First-principles data

Task: estimate the DFT (LDA) result for WMoSTe3 (#44).
Answer: heat of formation -0.31 eV per atom

Q: What does SCAN give for Sn3C2Ge (#156) (remark: doubtful: it includes the strain energy of another functional's geometry)?
A: The heat of formation is 0.78 eV per atom.

Task: estimate the DFT (PBEsol) result for ZrGa (#62).
Answer: heat of formation -0.67 eV per atom

Q: What does PBE+U give for Eu5Cd2Zn3 (#123)?
A: The heat of formation is -0.27 eV per atom.

Task: estimate the rev-vdW-DF2 result for Sn2PtS2Se4 (#156).
Answer: heat of formation -0.38 eV per atom

Task: estimate the DFT (PBE) result for Pb2PtMoH12 (#12).
Answer: heat of formation 0.32 eV per atom

Q: What does AM05 give for Ru4Ge3Si (#146) (remark: doubtful: it includes the strain energy of another functional's geometry)?
A: The heat of formation is -0.38 eV per atom.

Q: What does DFT (LDA) give for KAs4O6Cl (#191) (remark: doubtful: it includes the strain energy of another functional's geometry)?
A: The heat of formation is -1.39 eV per atom.